Simulation summary

Compound, Symmetry, Functional, Remark, Result
CaH₂, Fm3̄m, GGA-PBEsol, -, bulk modulus K 46 GPa
PbZrSr₂O₆, P4/m, GGA-PBEsol, -, mean atomic volume 14.2 A^3/atom
SnZrS₄, C2/m, PBE+D3(BJ), -, theoretical band gap Eg 0.00 eV
InSbSe₂Te, R3m, PBE+D3(BJ), doubtful: the gap is so narrow that the bands may be inverted, hole effective mass (harmonic mean over directions) 0.447 m₀